Calculated properties

The band of the antisymmetric Si-C stretch of CH3 bonded to Si (mixed with the motion of the slab's own bonds; rock of CH3 bonded to Si; 2 modes per cell) at the reacting site before the step O-SiMe3* + HfCl4 → O-HfCl3* + SiMe3Cl (earlier: SiMe3(NMe2) binds at O-H and loses NMe2 as HNMe2) on OH-terminated α-cristobalite SiO2(101) with 4.9 single Si-OH groups per nm² (cell covering 1.6 square nanometres) was studied in DFT-PBEsol, where its mean length of the stretching bonds equals 1.864 Å.